Mo4S3Se3Te2 [Pm] | PET-MAD-S 1.6+D3(BJ) (machine-learned potential) | formation energy: -0.73 eV per atom
In6O [R-3m] | DFT-r2SCAN | density: 5.459 g/cm³ | mean distance to the nearest neighbour: 2.377 Å | lattice constant a: 8.341 Å | lattice constant c: 21.35 Å | mean distance from the In site to its first shell of neighbours: 2.849 Å
Pb2GeS3 [P-3m1] | TASK (remark: doubtful) | hole mass (harmonic mean over directions): 0.117 m_e
ZnMnMg6O8 [P4/mmm] | PBE+U | lattice constant a: 4.303 Å | lattice constant c: 8.586 Å
manganese monotelluride [Fm-3m] | rSCAN (remark: not the ground state) | density of states within about 0.2 eV of the Fermi level: 0.235 states/eV per atom | mean Fermi velocity: 4.879 10⁵ m/s | spin polarisation near the Fermi level: 49.23 % | largest spin moment on one atom: 4.376 μB [expt.: MnTe (NiAs type, P63/mmc): ordered moment = 5 μB (for Mn)]
NaSbSeTe, two-dimensional (2D) nanosheet, -1.2% uniaxial strain along the shortest lattice vector | SevenNet-l3i5 (machine-learned potential) | energy relative to the unstrained cell: 0.468 meV/atom | uniaxial stress, positive in tension: -0.532 N/m
In2TeSe [R3m] | PBE+D3(BJ) | lattice constant a: 4.191 Å | lattice constant c: 25.45 Å | density: 5.613 g/cm³ | mean distance to the nearest neighbour: 2.756 Å
w-boron nitride [P63mc], under 4 GPa pressure | B3LYP | calculated band gap: 7.28 eV [expt.: BN (hexagonal, P63/mmc) at ambient pressure: band gap = 6.4 eV (approximate)]
SnSi2 [Imma], under +4.5% shear between [100] and [001] | DFT-PBE | density of states within about 0.2 eV of the Fermi level: 0.145 states/eV per atom | energy relative to the unstrained cell: 7.703 meV/atom | shear stress: 2.181 GPa
MoWS4 [P-3m1], under biaxial strain of -3% in the (0001) plane, other dimensions fixed | PBE+D3(BJ) | mean distance to the nearest neighbour: 2.384 Å | shortest distance from S to its first shell of neighbours: 2.379 Å | longest distance from S to its first shell of neighbours: 2.388 Å
GeSiO4 [Ima2] | DFT-r2SCAN (remark: doubtful: it includes the strain energy of another functional's geometry) | formation energy: -2.33 eV per atom
Ca2MgCdN2I2 [Cmm2] | HSE06@PBE | calculated smallest direct gap: 1.699 eV
ZrSrSi2 [Amm2] | MACE-MPA-0 (machine-learned potential) | volume: 23.5 Å³ per atom
lithium niobite [P63/mmc], under 4.5 GPa pressure | DFT-r2SCAN | change in volume: -2.652 %
WNbSe2Te2 [P3m1], (0001) plane strained biaxially by +1.5% | rev-vdW-DF2 | calculated band gap: 0.00 eV
elemental silicon-XII | PW91 (remark: doubtful) | shear modulus (Hill average): 61.99 GPa | Young's modulus (Hill average): 148.0 GPa | Poisson's ratio (Hill average): 0.194 | Vickers hardness (empirical estimate): 9.360 GPa | longitudinal speed of sound in a polycrystal: 7.996 km/s | transverse speed of sound in a polycrystal: 4.928 km/s [expt.: Si (Fd-3m): shear modulus = 66.6 GPa (isotropic aggregate from single-crystal elastic data), Young's modulus = 169 GPa (along cantilever length), Knoop hardness = 10.79 GPa (298 K), longitudinal speed of sound = 9.04 km/s, transverse speed of sound = 5.41 km/s; Si (diamond cubic, Fd-3m): Poisson's ratio = 0.28 (300 K, (100) orientation)]